{"formula": "cubic SnNiAg2", "sg": "#216", "case": "-1% [001] uniaxial strain", "xc": "DFT-PBEsol", "volume [Å³/atom]": 16.0}